Simulation summary

- C24H24I2S2Si2 (P-1): r2SCAN+rVV10 B/G 2.98, P-wave velocity VP 2.91 km/s, transverse sound velocity 1.40 km/s, average sound speed v_avg 1.57 km/s, characteristic Debye temperature Θ 208 K, κph,min 0.62 W/m-K